{"compound": "AlCrS₃", "space_group": "Cmc2₁, no. 36", "method": "rVV10", "remark": "without LO-TO splitting", "top zone-centre optical mode [cm⁻¹]": 482}
{"compound": "MgC2", "space_group": "C2/m", "method": "HSE", "remark": "without LO-TO splitting", "top zone-centre optical mode [cm⁻¹]": 1982}